DFT results

At the PBE0-D3(BJ) level, the gas-phase reaction GaH2(NEt2) → GaH3 + EtN=CHMe shows a transition-state imaginary wavenumber (magnitude) of 672 1/cm, a length of the C-H bond being cleaved at the first-order saddle point of 1.699 Å, a length of the Ga-N bond being cleaved at the first-order saddle point of 2.060 Å and a transition-state Ga-H bond length (bond being formed) of 1.690 Å. At the PBE0-D3(BJ) level, the gas-phase reaction BiH2(NEtMe) → BiH3 + MeN=CHMe shows a transition-state imaginary wavenumber (magnitude) of 1288 1/cm, a length of the C-H bond being cleaved at the first-order saddle point of 1.397 Å, a length of the Bi-N bond being cleaved at the first-order saddle point of 2.485 Å and a transition-state Bi-H bond length (bond being formed) of 2.015 Å. According to PBE0-D3(BJ), the gas-phase reaction Ir(allyl)(CO)2 + NH3 → Ir(NH2)(CO)2 + propene has a transition-state imaginary wavenumber (magnitude) of 659 1/cm, a length of the N-H bond being cleaved at the first-order saddle point of 1.498 Å, a length of the Ir-C bond being cleaved at the first-order saddle point of 3.480 Å, a transition-state C-H bond length (bond being formed) of 1.239 Å and a transition-state Ir-N bond length (bond being formed) of 2.057 Å. At the PBE0-D3(BJ) level, the gas-phase reaction SiH3I → SiHI + H2 shows a ν_imag of the transition state (magnitude) of 1206 1/cm, a shortest Si-H distance in the transition state (breaking bond) of 1.516 Å, a longest Si-H distance in the transition state (breaking bond) of 1.646 Å and a H–H distance of the newly forming bond in the transition structure of 1.205 Å. According to PBE0-D3(BJ), the gas-phase reaction SiF3(NiPr2) → SiHF3 + iPrN=CMe2 has a transition-state imaginary wavenumber (magnitude) of 605 1/cm, a length of the C-H bond being cleaved at the first-order saddle point of 1.860 Å, a length of the Si-N bond being cleaved at the first-order saddle point of 1.817 Å and a transition-state Si-H bond length (bond being formed) of 1.619 Å. At the ωB97M-V level, the gas-phase reaction La(NMe2)3 + H2O → La(NMe2)2(OH) + HNMe2 shows a transition-state imaginary wavenumber (magnitude) of 284 1/cm, a length of the O-H bond being cleaved at the first-order saddle point of 1.080 Å, a length of the La-N bond being cleaved at the first-order saddle point of 2.452 Å, a transition-state N-H bond length (bond being formed) of 1.528 Å and a transition-state La-O bond length (bond being formed) of 2.548 Å. According to PBE0-D3(BJ), the gas-phase reaction ZnH2 → Zn + H2 has a transition-state imaginary wavenumber (magnitude) of 899 1/cm, a shortest Zn-H distance in the transition state (breaking bond) of 1.614 Å, a longest Zn-H distance in the transition state (breaking bond) of 1.804 Å and a R(H-H) at the transition state, bond formation of 1.639 Å. At the PBE0-D3(BJ) level, the gas-phase reaction RuHF4 → RuF3 + HF shows a transition-state imaginary wavenumber (magnitude) of 1141 1/cm, a length of the Ru-H bond being cleaved at the first-order saddle point of 1.615 Å, a length of the Ru-F bond being cleaved at the first-order saddle point of 1.951 Å and a transition-state F-H bond length (bond being formed) of 1.407 Å. At the PBE0-D3(BJ) level, the gas-phase reaction SiCl2(CH3)2 → SiCl(CH2)(CH3) + HCl shows a ν_imag of the transition state (magnitude) of 655 1/cm, a transition-state C–H bond length for the bond being broken of 1.594 Å, a transition-state Si–Cl bond length for the bond being broken of 3.047 Å and a forming Cl-H bond distance at the TS of 1.482 Å. According to PBE0-D3(BJ), the gas-phase reaction HfH4 + NH3 → HfH3(NH2) + H2 has a transition-state imaginary wavenumber (magnitude) of 1242 1/cm, a length of the N-H bond being cleaved at the first-order saddle point of 1.300 Å, a length of the Hf-H bond being cleaved at the first-order saddle point of 1.983 Å, a R(H-H) at the transition state, bond formation of 1.076 Å and a transition-state Hf-N bond length (bond being formed) of 2.159 Å. At the PBE0-D3(BJ) level, the gas-phase reaction Al(OiPr)3 → AlH(OiPr)2 + Me2CO shows a transition-state imaginary wavenumber (magnitude) of 385 1/cm, a length of the C-H bond being cleaved at the first-order saddle point of 1.963 Å, a length of the Al-O bond being cleaved at the first-order saddle point of 1.892 Å and a transition-state Al-H bond length (bond being formed) of 1.656 Å. According to ωB97M-V, the gas-phase reaction SiCl3OH → SiCl2O + HCl has a ν_imag of the transition state (magnitude) of 246 1/cm, a transition-state Si–Cl bond length for the bond being broken of 2.545 Å, a transition-state O–H bond length for the bond being broken of 1.791 Å and a forming Cl-H bond distance at the TS of 1.337 Å. According to PBE0-D3(BJ), the gas-phase reaction SiH3(nBu) → SiH4 + C4H8 (C4H8: 1-butene) has a transition-state imaginary wavenumber (magnitude) of 937 1/cm, a length of the C-H bond being cleaved at the first-order saddle point of 1.712 Å, a length of the Si-C bond being cleaved at the first-order saddle point of 2.119 Å and a transition-state Si-H bond length (bond being formed) of 1.585 Å. At the PBE0-D3(BJ) level, the gas-phase reaction GeI4 + H2S → GeI3(SH) + HI shows a transition-state imaginary wavenumber (magnitude) of 194 1/cm, a length of the S-H bond being cleaved at the first-order saddle point of 1.455 Å, a length of the Ge-I bond being cleaved at the first-order saddle point of 3.074 Å, a transition-state I-H bond length (bond being formed) of 2.140 Å and a transition-state Ge-S bond length (bond being formed) of 2.402 Å. According to PBE0-D3(BJ), the gas-phase reaction Al(CH3CH(CH2)CH3)3 → AlH(CH3CH(CH2)CH3)2 + CH3C(CH2)CH3 has a ν_imag of the transition state (magnitude) of 594 1/cm, a transition-state C–H bond length for the bond being broken of 1.757 Å, a transition-state Al–C bond length for the bond being broken of 2.116 Å and a forming Al-H bond distance at the TS of 1.666 Å. At the PBE0-D3(BJ) level, the gas-phase reaction Ga(OtBu) → Ga(OH) + Me2C=CH2 shows a transition-state imaginary wavenumber (magnitude) of 1766 1/cm, a length of the C-H bond being cleaved at the first-order saddle point of 1.299 Å, a length of the O-C bond being cleaved at the first-order saddle point of 2.052 Å and a transition-state O-H bond length (bond being formed) of 1.356 Å. According to PBE0-D3(BJ), the gas-phase reaction Si(NMe2)4 → SiH(NMe2)3 + MeN=CH2 has a transition-state imaginary wavenumber (magnitude) of 572 1/cm, a length of the C-H bond being cleaved at the first-order saddle point of 1.458 Å, a length of the Si-N bond being cleaved at the first-order saddle point of 2.252 Å and a transition-state Si-H bond length (bond being formed) of 1.653 Å. At the PBE0-D3(BJ) level, the gas-phase reaction SiMe(NMe2)3 + HF → SiF(NMe2)3 + CH4 shows a transition-state imaginary wavenumber (magnitude) of 879 1/cm, a length of the F-H bond being cleaved at the first-order saddle point of 1.185 Å, a length of the Si-C bond being cleaved at the first-order saddle point of 2.145 Å, a transition-state C-H bond length (bond being formed) of 1.322 Å and a transition-state Si-F bond length (bond being formed) of 2.072 Å. According to PBE0-D3(BJ), the gas-phase reaction SiF3(NEt2) → SiF3(NHEt) + C2H4 has a transition-state imaginary wavenumber (magnitude) of 2088 1/cm, a length of the C-H bond being cleaved at the first-order saddle point of 1.415 Å, a length of the N-C bond being cleaved at the first-order saddle point of 1.982 Å and a transition-state N-H bond length (bond being formed) of 1.336 Å. At the PBE0-D3(BJ) level, the gas-phase reaction BH2Me → BH + CH4 shows a transition-state imaginary wavenumber (magnitude) of 933 1/cm, a length of the B-H bond being cleaved at the first-order saddle point of 1.293 Å, a length of the B-C bond being cleaved at the first-order saddle point of 2.043 Å and a transition-state C-H bond length (bond being formed) of 1.312 Å. At the PBE0-D3(BJ) level, the gas-phase reaction Zr(NMe2)3(NEtMe) → ZrH(NMe2)3 + MeN=CHMe shows a transition-state imaginary wavenumber (magnitude) of 128 1/cm, a length of the C-H bond being cleaved at the first-order saddle point of 2.116 Å, a length of the Zr-N bond being cleaved at the first-order saddle point of 2.499 Å and a transition-state Zr-H bond length (bond being formed) of 1.956 Å. According to PBE0-D3(BJ), the gas-phase reaction AlH2(NHMe) → AlH3 + HN=CH2 has a transition-state imaginary wavenumber (magnitude) of 380 1/cm, a length of the C-H bond being cleaved at the first-order saddle point of 1.992 Å, a length of the Al-N bond being cleaved at the first-order saddle point of 2.021 Å and a transition-state Al-H bond length (bond being formed) of 1.668 Å. According to PBE0-D3(BJ), the gas-phase reaction WF5 + SiH4 → WHF4 + SiH3F has a transition-state imaginary wavenumber (magnitude) of 289 1/cm, a length of the Si-H bond being cleaved at the first-order saddle point of 1.750 Å, a length of the W-F bond being cleaved at the first-order saddle point of 2.045 Å, a transition-state W-H bond length (bond being formed) of 1.834 Å and a transition-state F-Si bond length (bond being formed) of 1.892 Å. According to PBE0-D3(BJ), the gas-phase reaction V(OMe)4 + H2O → V(OH)(OMe)3 + MeOH has a transition-state imaginary wavenumber (magnitude) of 923 1/cm, a length of the O-H bond being cleaved at the first-order saddle point of 1.230 Å, a length of the V-O bond being cleaved at the first-order saddle point of 1.986 Å, a transition-state O-H bond length (bond being formed) of 1.172 Å and a transition-state V-O bond length (bond being formed) of 2.040 Å.